Simulation summary

## tetragonal HoFe₂Si₂ in I4/mmm, #139
r2SCAN results
μ_Fe (excl. 4f moments): 2.58 μ_B
μ_Si (excl. 4f moments): -0.06 μ_B

## rhombohedral Sm₂Co₁₅Ga₂ in R-3m, #166
r2SCAN results
μ_Sm (excl. 4f moments): -0.22 μ_B
μ_Ga (excl. 4f moments): -0.04 μ_B

## rhombohedral Tb₆PuO₁₂ in R-3, #148
r2SCAN results
μ_Pu (excl. 4f moments): 2.06 μ_B

## Pr2NpO6 in Pnnm
r2SCAN results
μ_Np (excl. 4f moments): 0.98 μ_B